Calculated properties

r2SCAN meta-GGA run on K2CdO2 (space group Pbcn), (010) surface finished: specific surface energy = 0.5 J m-2
r2SCAN+rVV10, without spin-orbit coupling, averaged at 300 K, over all directions run on ordered CdTe₀.₂₅Se₀.₇₅ (space group Pmm2) finished: avg. mh* = 0.50 m_0
r2SCAN meta-GGA run on BeCdSi₂P₄ (space group I4̄) finished: magnetic moment per atom = 0.0 μB/atom
r2SCAN+rVV10 run on Ge₅As₂Te₈ (space group P3̄m1), neutral Te vacancy, Te-rich regime finished: defect formation energy = 1.4 eV
r2SCAN meta-GGA run on CaAg₇(P₂O₇)₄ (space group C2) (remark: the magnetic order is undecided) finished: magnetic moment per atom = 0.0 μB/atom
r2SCAN meta-GGA run on Rb₃GeS₃ (space group C2/m), neutral S vacancy, S-rich regime finished: defect formation energy = 2.5 eV
r2SCAN meta-GGA run on Pd₄AlSi (space group Pmc2₁) finished: magnetic moment per atom = 0.0 μB/atom
HSE06 hybrid DFT run on Ba₂LaBiO₆ (space group C2/m) finished: magnetic moment per atom = 0.0 μB/atom
r2SCAN meta-GGA run on Sr4AlSn5O16 (space group Cm) finished: K0 = 99 GPa
r2SCANh run on Ag₁₂BiAl₁₁Se₁₂S₁₂ (space group P1) finished: mean atomic volume = 23 Å³/atom
r2SCAN+rVV10 run on BiScS₂(511) slab (space group C2/c) finished: E_vac − EF = 4.9 eV
r2SCAN meta-GGA run on LiTiNbO5 (space group Pnma) finished: mean atomic volume = 12 Å³/atom
r2SCAN meta-GGA run on LaNiCuSi₂ (space group I4̄m2) finished: elastic shear modulus = 73 GPa, E-modulus = 183 GPa
HSE06 hybrid DFT run on hexagonal La₂O₃ finished: high-frequency dielectric constant = 4.16, lowest zone-center optical phonon frequency = 103 cm⁻¹, top of the phonon spectrum at Γ with the LO–TO correction applied = 570 cm⁻¹ [experimental value: electronic permittivity 4 (refractive index squared)]
r2SCAN meta-GGA run on Cu3Au-type Pt₃In(111) slab finished: specific surface energy = 1.4 J m-2
r2SCAN meta-GGA run on Mn₇ZnN₂ (space group P4/mmm) finished: magnetic moment per atom = 1.2 μB/atom
the study of doping limits (r2SCAN+rVV10, against HSE06's band edges) run on Ge₃TeSe₂ (space group Cm) finished: p-type doping limit above the VBM = -0.61 eV, upper limit of the Fermi level under n-type doping, measured down from the CBM = 0.53 eV, min(n-type doping limit below CBM, p-type doping limit above VBM) = -0.61 eV
r2SCAN+rVV10 run on anti-Th3P4-type La₄Sb₃(100) slab finished: specific surface energy = 1.0 J m-2
r2SCAN meta-GGA run on Fe₃₀Pd₂₃ (space group R3̄) finished: magnetic moment per atom = 1.8 μB/atom
r2SCAN meta-GGA run on KCu₄As₂ (space group R3̄m) finished: K0 = 61 GPa
r2SCAN, against HSE06's band edges run on ordered Cd₀.₂Zn₀.₈Se₀.₈S₀.₂ (space group Imm2), Cu on the Cd site finished: acceptor ionisation energy (EA − EV) = 1.12 eV, energy separation between the deepest defect level and the nearest band edge = 1.12 eV
r2SCAN+U+rVV10 run on LiMnI3 (space group C2/m) finished: elastic shear modulus = 6 GPa, E-modulus = 15 GPa
HSE06 hybrid DFT run on BaSrCeBiO₆ (space group P1̄) finished: calculated energy band gap = 1.2 eV
RPBE run on Sc3SiSe2 (space group Immm) (remark: +0.43 eV on another face) finished: relative adsorption energy Ead(H) − Ead(NH₂) at the RPBE level = 0.14 eV